Q: What does RPBE give for the Ir/Re/Ru(0001) surface (T = 150 °C, p = 100 Pa) (remark: counted from water less hydrogen)?
A: The ΔE(O*) is 1.29 eV.

Task: estimate the PET-MAD result for the (10-10) surface of LuOs3B2 in P6/mmm.
Answer: transition-state energy E_TS for dissociative adsorption of N2 (ML force field for both relaxation and energies) -0.75 eV, E_ads(N2, molecular) (MLIP energies and geometries) -1.63 eV and MLIP energy of adjacent coadsorbed N2 fragments (MLIP-relaxed structures) -2.28 eV